PBEsol on HSE06 geometries predicts that the calcium-zirconium pair (Ca_Y–Zr_Y) in cubic yttria (charge +1, spin 1/2, on the Y site with 6 O at a mean 2.28 Å and the Y site with 6 O at a mean 2.28 Å, about C1 symmetry, nucleus: Ca with 6 O at 2.34 to 2.50 Å, part of the defect, 2.5 Å from the atom with the most spin) has a ⁴³Ca nuclear quadrupole coupling constant of -4.43 MHz and a net spin within the atom's Voronoi cell of -0.001 electrons.